{"formula": "Lu2CCl2", "sg": "R-3m", "case": "sheet, 1 layer", "xc": "r²SCAN+D3(BJ)", "hole effective mass (harmonic mean over directions) [m_e]": 0.772}
{"formula": "(112̄0)-oriented KTiS₂ surface", "sg": "R3m, No. 160", "case": "5.3 Å thick", "xc": "PET-OMAD-S (machine-learned potential)", "surface energy per unit area [J/m2]": 0.48}